Simulation summary

Formula & Symmetry & Case & Method & Remark & Result \\
\hline
non-crystalline In–Ga–Zn oxide with [In]:[Ga]:[Zn] = 1:3:6 & - & O atom (of those within 4 Å) whose 1s level changes most at an O vacancy (charge +2) & r²SCAN with half a core hole & such values missed their lab check; a learned potential made the glass; some sites aren't minima in HSE06; most sites include a lasting rearrangement of the glass & shift of the onset of the O K-edge absorption (relative to the same atom without the defect, mean over 37 sites) -0.17 eV; shift of the onset of the O K-edge absorption (relative to the same atom without the defect, lowest of 37 sites) -1.35 eV; shift of the onset of the O K-edge absorption (relative to the same atom without the defect, highest of 37 sites) 0.54 eV; scatter (1σ) of the shift of the onset of the O K-edge absorption (over 37 sites) 0.46 eV; shift of the onset of the O K-edge absorption (relative to the same atom without the defect, mean over the 4 sites where it's bonded to 2 Ga and 1 Zn) -0.16 eV; shift of the onset of the O K-edge absorption (relative to the same atom without the defect, mean over the 3 sites where it's bonded to 2 Ga and 2 Zn) 0.11 eV \\
reaction Mo((CH3)3CN)2(N(CH3)2)2* → Mo((CH3)3CN)2(CH3NCH2)(N(CH3)2)* + H* on Si-terminated tetragonal MoSi2(112) precovered with 4.8 Cl per nm² & - & surface cell area 1.65 nm² & harmonic transition-state theory on optB88-vdW//rev-vdW-DF2 & the same calculation in rev-vdW-DF2 missed its lab check on clean surfaces' barriers; the surface itself rearranges; the layer rearranges into a higher form than its reference, and a lower one may exist; any barrier to entering the layer is left out; may be too fast, as any rise to the separated fragments isn't counted & log10 of the reaction probability per collision from the gas (300 °C, if the layer doesn't block it) -10.7 \\
CCCH(O)O(ads) on Ir(100) & - & - & rev-vdW-DF2 & - & net Bader charge on the adsorbate -1.29 e; work function change on adsorption (one adsorbate per 1.19 nm²) -0.37 eV; highest harmonic wavenumber of the adsorbate 2964 cm-1 \\
α-Bi2Se3 & - & Br substituting for Se, Wyckoff 6c, CN = 3 (Bi), d_avg = 2.85 Å & DD-RSH-CAM & - & distance from the Br atom to its nearest neighbour, Bi (charge +1) 3.04 Å; displacement of the Br atom from the lattice site (charge +1) 0.04 Å \\
amorphous oxide of In and Ga in the atomic ratio 1:1 & - & O atom (bonded to 3 Ga at 1.86 to 1.96 Å), sample 6, generated by quenching, no defect introduced & HSE06 on r²SCAN geometries & such values missed their lab check; a learned potential made the glass & quadrupole coupling C_Q of ¹⁷O 4.07 MHz \\
Ge(100)-(2×1):H with one H per dimer atom & - & etch step F2(g) → F (on a further Ge) + F (on the site's own Ge), with none of the surface's bonds parted, though Ge-Ge is stretched to 3.0 Å (the first reaction of F2 near the Ge-Ge back bond of (*Ge)2(*GeH)GeH), 1.28 nm² surface cell & HSE06-D3(BJ)//r²SCAN+rVV10 & its electronic state is in doubt; its k-points omit Γ, so the gap may be too wide & calculated gap of the thin slab with its surface states (with the products adsorbed) 0.32 eV \\
non-crystalline In–Ga–Zn oxide with [In]:[Ga]:[Zn] = 1:4:1 & - & O atom (bonded to 1 In, 1 Ga and 1 Zn; 2.62 Å from the defect) at interstitial H (charge -1; as H on metal; nearest metals Ga at 1.6 Å, Zn at 1.8 Å, Ga at 2.8 Å, Ga at 2.9 Å and Ga at 3.0 Å) & HSE06 on r²SCAN geometries & such values missed their lab check; a learned potential made the glass; usually not the lowest form at this charge & quadrupole coupling C_Q of ¹⁷O 5.44 MHz \\
Zr at the Rh(111)/α-Al2O3(0001) coincidence interface with Al-terminated α-Al2O3 & - & 1 solute per 0.75 nm², 3:1 surface unit cell match, twist angle 30°, Al2O3 strain -2.2% and -2.2% & DFT-r2SCAN & this method missed its lab check; an idealized interface, with no sites tried inside the Al2O3; the cell's two interfaces act on each other across the thin layer; a lower structure may exist; a lower, rearranged form isn't counted; the host has moments that may be an artifact & Rice-Wang change in the work of separation per solute atom (negative if embrittling) (solute on the Rh fracture surface) -0.03 eV; change in the work of separation per area (solute on the Rh fracture surface) -0.01 J/m² \\
In substituting for one Zr atom at a depth of 1.1 Å in Si-terminated ZrSi2(021) & - & axes labelled so that c < a < b, relaxed In sits off its lattice site & rev-vdW-DF2 & this method missed its lab check on pure metals & substitution energy (In taken from gaseous InH3 minus 3/2 H2, Zr returned to solid Zr) 0.53 eV \\
transition state of the gas-phase protolysis Rh(CH2CHCHCH2)Cp + CH3CH2OH → Rh(CH2CHCHCH2)(CH3CH2O) + CpH & - & along the singlet reaction coordinate & ωB97X-D3(BJ) & - & H-C distance (forming bond) 1.32 Å; H-C Mayer bond order (forming bond) 0.56 \\
bare RuAl(110) & - & surface Al atom (bonded to 6 Ru and 3 Al, and to 2 C of the adsorbate; 0.2 Å below the adsorbate-free surface's top heavy atom) beside intact adsorbed RuCp2, coverage 1.00 per nm² & r²SCAN ΔSCF on r²SCAN+rVV10 geometries & its lab check passed, but had no case like this; partly dissociated, with a bond stretched by over 18%; at best metastable, as a reacted form is lower & core-level Al 2p3/2 binding-energy shift (relative to the substrate's own line) 0.39 eV; initial-state part of the Al 2p3/2 shift (relative to the substrate's own line) 0.41 eV; final-state (screening) part of the Al 2p3/2 shift (relative to the substrate's own line) -0.02 eV \\
wurtzite GaN & P63mc & complex of Mn substituting for Ga and S substituting for N, charge 0, Cs symmetry, local vibrational mode: the highest of 3, in a phonon gap & HSE06 at r²SCAN's lattice & its lab check passed, but had no case like this & harmonic wavenumber 412 cm-1 \\